{"compound": "Nb", "space_group": "Im-3m", "system": "stretched along [110], otherwise unconstrained", "method": "GGA-PBEsol", "remark": "past the first instability in r2SCAN", "true stress σ at a tensile strain of 45% [GPa]": 29.5, "true stress σ at a tensile strain of 47.5% [GPa]": 29.0}
{"compound": "C2H4N3⁺(aq)", "system": "singlet, protonated at ring N ×2; ligand, in any protonation state: 1,2,3-triazole", "method": "ωB97M-V/SMD//B3LYP-D4 with 12 explicit outer waters", "average total charge on the outer waters (IAO analysis) [e]": 0.20}
{"compound": "FNO/hydroxylated α-Al2O3(0001), bridging OH density 15.3 nm⁻²", "system": "molecular adsorbate, areal density 0.73 nm⁻²", "method": "rev-vdW-DF2//r2SCAN+rVV10", "remark": "not checked against measurements", "Ead (negative values indicate attraction to the surface) [eV]": -0.63}
{"compound": "gaseous TeF6⁻", "system": "doublet, anion of: tellurium hexafluoride", "method": "ωB97X-D3(BJ)", "distance between the central Te atom and a coordinating F atom [Å]": 1.956, "minimum bond angle θ(F–Te–F) [°]": 90, "max. bond angle F-Te-F [°]": 180}
{"compound": "α-quartz SiO2", "space_group": "P3221", "system": "Ge on Si's site next to a vacancy of O, charge +1, spin 1/2, about C1 symmetry, nucleus: O with 1 Si at 1.61 Å and 1 Ge at 1.75 Å, 1.75 Å from the atom with the most spin, the 2nd highest in isotropic coupling's size of 3 such", "method": "HSE", "remark": "this charge is never the stable one", "isotropic ¹⁷O hyperfine constant A_iso [MHz]": -82.9, "¹⁷O dipolar hyperfine coupling T (A∥ = a_iso + 2T) [MHz]": -11.8, "¹⁷O nuclear quadrupole coupling e²Qq/h [MHz]": -6.63, "η": 0.21, "Voronoi spin population of the atom [electrons]": 0.071, "net s-electron spin within the atom's projector augmented-wave sphere [electrons]": 0.010}
{"compound": "Si3Ge (P-4m2) with a substitutional Bi concentration of 7.5×10²⁰/cm³ (2.08% of Si lattice sites)", "system": "ordered alloy, periodic array of neutral dopants, site beside 2 Si and 2 Ge, at the undoped r2SCAN lattice, site symmetry mm2, no spin-orbit coupling", "method": "r²SCAN", "remark": "not checked against measurements; another form is close in energy, and other methods may prefer it", "Fermi level relative to the conduction band minimum in the rigid-band model of the undoped host with the same number of electrons [eV]": 0.403, "g(EF) of the undoped host in the rigid-band model at equal electron concentration [per eV per cm³]": 4.2e+21}
{"compound": "W adatom on a free-standing InSe monolayer containing a single top-layer Se vacancy", "system": "relaxed adsorption geometry, approach from above", "method": "r2SCAN+rVV10", "electrons lost by W according to Bader charge analysis [e]": 0.37, "site-projected moment of W (Hirshfeld scheme) [Bohr magnetons]": 3.19, "M_tot [Bohr magnetons]": 4, "distance of closest approach between W and Se atoms [Å]": 2.67, "distance of closest approach between W and In atoms [Å]": 2.71}
{"compound": "gas-phase ion-pair formation e⁻ + HfCp2Me2 → HfCp2Me⁺ + CH3⁻ + e⁻", "method": "ωB97M-V//ωB97X-D3(BJ)", "remark": "not checked against measurements", "0 K thermochemical threshold energy [eV]": 8.45}
{"compound": "Ru_4 cluster on the clean m-ZrO2(-111) surface", "system": "lowest total energy among the structures sampled, no cluster-surface reaction", "method": "r2SCAN+rVV10", "remark": "this method missed its lab check; rests on an intact structure that is metastable against reacting with the surface", "per-atom dissociation energy of the supported cluster into isolated adatoms [eV]": 1.35, "adatom detachment energy (one atom, final state an isolated adatom) [eV]": 2.20}
{"compound": "Ni2Si", "space_group": "Pnma", "system": "silicon self-interstitial", "method": "RPBE + defect scattering theory", "remark": "not checked against measurements; may not be converged with the cell's size; a host atom left its site as it relaxed; may depend on the cell's size", "direction-averaged residual resistivity per atomic percent in the dilute limit [μΩ cm per at.%]": 30.3}
{"compound": "gas-phase reaction GeCl(OiPr)3 → Ge(OiPr)3 + Cl", "method": "PBE0-D3(BJ)", "DH_298 (bond dissociation enthalpy) [kJ mol⁻¹]": 406.6, "ΔS_rxn at 298 K and 1 bar [J/(mol K)]": 152}
{"compound": "Ru(0001) (clean surface)", "system": "tricarbonyl(2,3-dimethylbutadiene)ruthenium adsorbed on a full inhibitor layer of acetic acid (bound by AcOH → C2H3O2* + ½ H2; 7.6 per nm²), 1.57 nm² slab cell, gas phase at 10 Pa", "method": "transition-state theory on r2SCAN+rVV10", "remark": "not checked against measurements; with estimated vibrations", "log10 θ_mol,eq (fractional, non-reactive) at 250 °C": -11.1}
{"compound": "TiN", "space_group": "Fm-3m", "system": "[111] tensile test at a constant confining pressure of 4 GPa, other stresses relaxed, stress and strain measured from the hydrostatically compressed state", "method": "r²SCAN", "deformation enthalpy at 15% elongation [meV/atom]": 275.1}
{"compound": "bare Cu(111)", "system": "inhibitor layer of butylphosphonic acid (bound by BuPO3H2 → PC4H10O3* + ½ H2), 1.48 nm² cell, 0.7 molecules per nm²", "method": "r2SCAN+rVV10", "van der Waals surface coverage": 0.27, "largest opening diameter [Å]": 8.8, "mean thickness of the molecular layer, from the surface to each molecule's top atom [Å]": 5.1}
{"compound": "gaseous Hf(iPr)(NMe2)3", "method": "PBE0-D3(BJ)", "distance from the central Hf to the ligand C atom [Å]": 2.251, "distance from the central Hf to the ligand N atom [Å]": 2.024, "intrinsic atomic orbital charge on the central Hf [e]": 1.35, "atoms-in-molecules (AIM) charge of the central Hf atom [e]": 2.37}
{"compound": "the gas-phase reaction SnH2(NMe2)2 → SnH(NMe2)2 + H", "method": "a collision-limit estimate on CCSD(T)//PBE0-D3(BJ)", "remark": "not checked against measurements", "log₁₀ of the upper-bound high-pressure-limit rate coefficient in s⁻¹ at 200 °C": -15.6, "log₁₀ of the upper-bound high-pressure-limit rate coefficient in s⁻¹ at 300 °C": -9.9, "log₁₀ of the upper-bound high-pressure-limit rate coefficient in s⁻¹ at 400 °C": -5.9}